Calculated properties

Calculations on hexagonal Er5Sb3 in P63/mcm with r2SCAN+rVV10 yield a total spin magnetization (SOC included, 4f moments excluded) of 1.11 μB per formula unit.